First-principles data

| crystal | symmetry | case | method | net moment [μB/atom] |
|---|---|---|---|---|
| oxygen (O) | P4_12_12 | at 6 GPa | SCAN+rVV10 | 1.00 |